Simulation summary

Task: estimate the r²SCAN-L result for L12 Ni3Ge (+1.6% strain along the [111] axis, no transverse cell relaxation).
Answer: calculated E_gap 0.00 eV

Task: estimate the LDA+U result for ordered ZnSn0.5Si0.5O3 in No. 146 (under biaxial strain of +3.6% in the (11-20) plane).
Answer: average high-frequency dielectric constant 4.482 and isotropically averaged refractive index n(λ → ∞) 2.117

Q: What does SevenNet-0 (machine-learned potential) give for Mg2CdTeSe2 in Cc?
A: The K_0 is 40 GPa.

Task: estimate the r²SCAN result for Mg2Zn5Se7 in No. 160.
Answer: atomic volume 23.7 Å³ per atom